| compound | symmetry | method | inverse screening length [Å⁻¹] |
|---|---|---|---|
| Hg3Tl2SeS3 | Cc, monoclinic | a fit to the RPA's screening (on r2SCAN's bands) | 1.22 |
| LiSbTe2 | R-3m, rhombohedral | a fit to the RPA's screening (on r2SCAN's bands) | 1.15 |
| SrNa4P2 | R-3m, rhombohedral | a fit to the RPA's screening (on r2SCAN's bands) | 1.08 |
| Hg2SrO2 | C2/m, monoclinic | a fit to the RPA's screening (on r2SCAN's bands) | 1.30 |